Calculated properties

interstitial O in a stack of monoclinic ZrO2(010) between TiN(001) electrodes, 2.0 Å from the electrode's outer plane at interface 1, 9.2×10¹³ per cm² by GGA-PBEsol (remark: one site in one model; the defect moves or rebonds away from this site; the oxide holds a little charge at the Fermi level; only its sign was checked against measurements) => ΔSBH for electrons (positive = increase in effective work function) 0.19 eV